Computed values

Sn3Zr5Mg (space group P6_3/mcm, no. 193) by r2SCAN => Zr 4d orbital occupancy per atom 3.3, DOS-weighted average of E − EF over occupied Zr 4d states -1.65 eV, Sn 5s orbital occupancy per atom 1.3, DOS-weighted average of E − EF over occupied Sn 5s states -7.93 eV, Sn 5p orbital occupancy per atom 3.0, DOS-weighted average of E − EF over occupied Sn 5p states -2.76 eV